Task: estimate the r2SCAN result for Ga4Sn in C2/m, monoclinic.
Answer: principal component of the electric field gradient at the tin site 5.33 ×10²¹ V/m² and Sn quadrupolar asymmetry parameter η_Q 0.14